HSE predicts that N on O's site in cubic Y2O3 (space group Ia-3) (charge +2, spin 1/2, about C1 symmetry, nucleus: Y with 5 O at 2.20 to 2.27 Å and 1 N at 2.30 Å, 2.3 Å from the atom with the most spin) (remark: the isotropic part lacks core polarization) has a ⁸⁹Y hyperfine A-tensor eigenvalue of smallest magnitude of 4.72 MHz, a ⁸⁹Y HFC principal value (middle in magnitude) of 4.86 MHz and a ⁸⁹Y hyperfine A-tensor eigenvalue of largest magnitude of 5.65 MHz.